Simulation summary

We ran VASP (PBE+U) on the Ca-doped Ga20In16N36 layer with a thickness of 10 nm and found that its defect level above the VBM is 0.4694 eV, its e⁻ capture barrier is 0.484 eV, its log10 of the SRH recombination lifetime is -4.09 s and its log10 of the internal quantum efficiency (IQE) at 10 A/cm² is 1.91 %.

We ran VASP (HSE06 on PBE+U geometries) on the Sr-doped Ga17In19N36 layer with a thickness of 10 nm and found that its defect level above the VBM is 0.8015 eV, its log10 of the SRH recombination lifetime is -9.50 s and its log10 of the internal quantum efficiency (IQE) at 10 A/cm² is -2.43 %.